The band of the rock of CH2 bonded to C and N (mixed with the rock of CH3 bonded to C; the higher in wavenumber of 2 such; one mode per cell) at the reacting site after the step O-SiMe3* + SiH2(NEt2)2 → O-SiH2(NEt2)* + SiMe3(NEt2) (earlier: SiMe3(NMe2) binds at O-H and loses NMe2 as HNMe2) on hydroxylated (101) face of α-cristobalite SiO2 with 4.9 OH nm⁻² present as single silanols (in-plane cell area of 1.6 nm²) was studied in GGA-PBEsol (remark: such values missed their lab check in r2SCAN+rVV10; the product may have lower forms), where its harmonic vibrational wavenumber ν̃ equals 1168 1/cm.